Calculated properties

Ge substituting for Si (next to 6 Hf, 2 Pd and 1 Si) in Hf3Pd4Si4 [Immm] (25% Ge) was studied in OFR2, where its electronic DOS in a window of about ±0.4 eV centered on the Fermi energy equals 0.310 states/eV per atom. rhombohedral La₃Ir₇Rh₂ [R-3m] was studied in DFT (r2SCAN), where its electronic DOS in a window of about ±0.4 eV centered on the Fermi energy equals 0.828 states/eV per atom. cubic NpCo₂ [Fd-3m] was studied in DFT (LDA), where its electronic DOS in a window of about ±0.4 eV centered on the Fermi energy equals 2.115 states/eV per atom, its near-E_F spin polarization equals 40.90 % and its maximum local spin moment equals 2.077 μB. As measured, it has an ordered moment of 0.5 μB (Laves phase, polycrystal, for Np, 5 K, field-induced ferromagnetic state above 25 kOe, neutron diffraction). Neutral antisite scandium on the copper sublattice (ScCu) (site 3 of 3) in monoclinic CaSc₂Cu₉ [C2/m] (periodic cell with 36 atoms) was studied in HSEsol (remark: doubtful: the k-mesh, or the interpolation on it, may be too coarse), where its electronic DOS in a window of about ±0.4 eV centered on the Fermi energy equals 0.469 states/eV per atom. B2 PdIn was studied in hybrid DFT (HSE06), where its electronic DOS in a window of about ±0.4 eV centered on the Fermi energy equals 0.291 states/eV per atom. Within DFT-PBEsol, neutral interstitial scandium (Scᵢ) in rhombohedral Sc₈C₃Se₃O [R-3m] (periodic cell with 30 atoms) is found to have an electronic DOS in a window of about ±0.4 eV centered on the Fermi energy of 0.431 states/eV per atom. Within hybrid DFT (HSE06), a neutral Pd-on-Al antisite in Pd9Al2Bi [P4/mmm] (48-atom cell) is found to have an electronic DOS in a window of about ±0.4 eV centered on the Fermi energy of 0.419 states/eV per atom. Within optB88-vdW, a neutral missing platinum atom (VPt) (9-fold site) in monoclinic CaPt₃P [Pm] (periodic cell with 30 atoms) is found to have an electronic DOS in a window of about ±0.4 eV centered on the Fermi energy of 0.451 states/eV per atom. Within r2SCAN+SOC, neutral antisite niobium on the tantalum sublattice (NbTa) in tetragonal TaNbMo₆ [P4/mmm] (periodic cell with 32 atoms) is found to have an electronic DOS in a window of about ±0.4 eV centered on the Fermi energy of 0.495 states/eV per atom. Tin at the germanium position (SnGe) (site 1 of 2) in monoclinic Ba₄Ge₂O [P2₁/m] (substituted fraction x = 1/8) was studied in DFT (r2SCAN), where its electronic DOS in a window of about ±0.4 eV centered on the Fermi energy equals 0.289 states/eV per atom. A neutral Ti vacancy (site 5 of 6) in Ti2CN [P3m1] (48-atom cell) was studied in hybrid DFT (HSE06), where its electronic DOS in a window of about ±0.4 eV centered on the Fermi energy equals 0.172 states/eV per atom. Within SCAN+rVV10, a neutral missing yttrium atom (VY) (site 2 of 2) in tetragonal Y₃AgGa₁₂ [P4/mmm] (periodic cell with 32 atoms) is found to have an electronic DOS in a window of about ±0.4 eV centered on the Fermi energy of 0.360 states/eV per atom.